| compound | space group | case | functional | remark | result |
|---|---|---|---|---|---|
| W (110), bare | - | reaction C4H12NSi* + H2 → C4H13NSi + H* at a full inhibitor layer of bis(dimethylamino)dimethylsilane (bound by SiMe2(NMe2)2 → SiC4H12N* + C2H6N*; 1.3 per nm²), 1.48 nm² of surface per supercell | optB88-vdW//r²SCAN+rVV10 | r2SCAN+rVV10 missed its lab check on layers' densities and losses; the products lie above the transition state; the saddle covers only an earlier part of the step; the saddle may be that of another motion | reaction barrier from the adsorbed state 0.24 eV; energy of the transition state with respect to the separated reactants 0.17 eV |
| Ir | Fm-3m | (211) surface, 15.7 Å slab, relaxed in the 1×1 cell, cut between atomic planes 0.78 Å apart, for the Ir atom 2.22 Å below the outermost atom | r²SCAN | - | out-of-plane displacement Δz from the bulk site (positive outward) -0.02 Å; in-plane displacement from the bulk position 0.02 Å; QTAIM atomic charge 0.06 e; nearest-neighbor Ir-Ir distance 2.605 Å |
| rock-salt TiN | Fm-3m | - | RPBE + Boltzmann transport with electron-phonon scattering | the same calculation in r2SCAN missed its lab check on Hall coefficients for a constant mean free path | ordinary Hall coefficient R0 in the weak-field limit at 295 K (negative for electron-like carriers) -0.968 ×10⁻¹⁰ m³/C; phonon-limited μH(295 K) 5.4 cm² V⁻¹ s⁻¹ |
| isolated neutral Y–Ir atom pair | - | most stable electronic state found, E = 0 for the dissociated atoms | scalar-relativistic r²SCAN | not checked against measurements | interaction energy ΔE_int at 0.35 Å 10135.3 eV; interaction energy ΔE_int at 0.4 Å 6972.3 eV; interaction energy ΔE_int at 0.45 Å 4894.8 eV; interaction energy ΔE_int at 0.5 Å 3461.6 eV; interaction energy ΔE_int at 0.6 Å 1843.7 eV; interaction energy ΔE_int at 0.7 Å 1061.4 eV |
| second intermediate in the aqueous cleavage of the Si-H bond of Si(SiH3)(OH)2-H (a cluster model of silicon) by F⁻ | - | 3 further explicit waters, etchant at 1 mol/L, associative path; at this point: with the bond broken and a new group on the center | ωB97M-V/SMD//B3LYP-D4 | - | IAO partial charge of the central Si 1.61 e; partial charge on the leaving hydrogen from intrinsic atomic orbital analysis -0.60 e; Si–F Wiberg index for the newly created bond 0.61 |
| gas-phase electron-impact dissociative ionization ReO(NH2) + e⁻ → NH2⁺ + ReO + 2e⁻ | - | - | CCSD(T)//ωB97X-D3(BJ) | not checked against measurements; some of this molecule's thresholds have a large triples correction; a ground state's spin is unsure; lacks the spin-orbit correction | 0 K thermochemical limit for the reaction 15.24 eV |
| the first transition state in the aqueous cleavage of the Si-O bond of Si(OSiH3)2(OH)-OSiH3 (a cluster model of SiO2) by acetic acid | - | 3 further explicit waters, etchant at 1 mol/L, associative path; at this point: Si-O forms and 2 H transfers | ωB97M-V/SMD//B3LYP-D4 | - | WBI(Si–O_leaving) 0.71; IAO partial charge of the central Si 1.88 e; partial charge on the leaving oxygen from intrinsic atomic orbital analysis -1.01 e; Wiberg index of the developing Si···O bond 0.26 |
| polar Pca2₁ phase of ZrO2 with 3.12 cat.% Mn and compensating vacancies on 1.56% of O sites | - | zero external stress, random alloy modelled by one Zr31MnO63 SQS | r²SCAN+rVV10 | not checked against measurements | a-axis lattice constant 5.265 Å; unit-cell edge b 5.058 Å; c-axis length 5.095 Å |
| methylated a-SiO2 representing SiOCH, with surface densities of 2.8 nm⁻² for Si-CH3 and 1.4 nm⁻² for OH | - | reaction O-H* + AlCl3 → O-AlCl2* + HCl, 1.45 nm² supercell, gas pressure 10 Pa | transition-state theory on r²SCAN+rVV10 | this method missed its lab check on sticking probabilities; a lower path may exist; one patch of a glass that a learned potential made; the slab may have a lower form | log10 of the net rate per site in s⁻¹ at 150 °C, ignoring competing reactions 3.4; log10 of the net rate per site in s⁻¹ at 250 °C, ignoring competing reactions 4.3; log10 of the net rate per site in s⁻¹ at 350 °C, ignoring competing reactions 4.2; log10 of the net rate per site in s⁻¹ at 450 °C, ignoring competing reactions 4.0 |
| [Ge(C2O4)(OH)4]²⁻ dissolved in water | - | octahedral, singlet, ligand bound by 2 carboxyl O; ligand, in any protonation state: oxalate | ωB97M-V/SMD//B3LYP-D4 with no outer waters | - | intrinsic atomic orbital (IAO) charge of the Ge atom 1.67 e; intrinsic atomic orbital charge on the oxalate ligand -1.45 e; IAO group charge averaged over the hydroxide ligands -0.56 e; charge of the most positive hydrogen atom in the intrinsic atomic orbital basis 0.386 e |
| porous organosilicate glass (SiCOH) with a CH3:Si ratio of 2:3 (Si27C18O45H54 model) | - | one CO molecule, lowest-energy site in one cell, centered 2.65 Å from the nearest atom of the pristine glass, shortest contact O–H 2.78 Å | r²SCAN on r²SCAN+rVV10 geometries | not checked against measurements; the glass is a bond-switching model | solution energy (relative to the free gas, negative if bound) -0.07 eV |
| reaction IF3(g) + e⁻ → IF2⁺(g) + F(g) + 2e⁻ | - | - | B2GP-PLYP-D3(BJ)//ωB97X-D3(BJ) | not checked against measurements | 0 K thermochemical limit for the reaction 12.80 eV |